Computed values

| Crystal | Space group | Case | Functional | Remark | ΔEf [eV atom⁻¹] |
|---|---|---|---|---|---|
| GeSiO₄ | F-43m, no. 216 | - | LAK | - | -2.38 |
| sodium bismuth oxide NaBiO₂ | P4mm, no. 99 | - | MACE-MPA-0 (machine-learned potential) | - | -1.37 |
| magnesium lithium germanide Mg₂LiGe | F-43m, no. 216 | - | DFT (r2SCAN) | - | -0.12 |
| potassium tetrafluorogallate | I-4m2, no. 119 | - | DFT (r2SCAN) | doubtful: it includes the strain energy of another functional's geometry | -2.89 |
| Sn₃S₂Se | Immm, no. 71 | - | DFT (r2SCAN) | doubtful: it includes the strain energy of another functional's geometry | -0.40 |
| copper gallium aluminum oxide Cu₂GaAlO₄ | P-3m1, no. 164 | - | DFT (PBEsol) | doubtful: it includes the strain energy of another functional's geometry | -1.73 |
| GeSi₅N₈ | I-4, no. 82 | - | DFT (PBEsol) | doubtful: it includes the strain energy of another functional's geometry | -0.92 |
| scandium gallium aluminum nitride ScGa₃Al₂N₆ | Cm, no. 8 | - | PET-OMAD-S (machine-learned potential) | - | -1.06 |
| iron(II) chromate | - | 2D sheet | WC | - | -1.50 |
| indium yttrium aluminum nitride In₂YAl₃N₆ | Cm, no. 8 | - | DFT-LDA | - | -1.17 |
| cobalt manganese oxide CoMn₂O₅ | Amm2, no. 38 | - | PBE+U | - | -1.67 |
| cadmium manganese telluride CdMn₅Te₆ | C2/m, no. 12 | - | LAK | doubtful: it includes the strain energy of another functional's geometry | -0.29 |
| Zr₃TiO₆Se₂ | Pm, no. 6 | - | DFT (r2SCAN) | - | -2.98 |
| TaNbCSi | R3m | - | DFT (PBEsol) | - | -0.47 |
| B2NAs | P3m1 | - | rev-vdW-DF2 | - | 0.28 |
| potassium manganese fluoride K₃Mn₂F₇ | I4/mmm, no. 139 | - | PBE+U | - | -3.02 |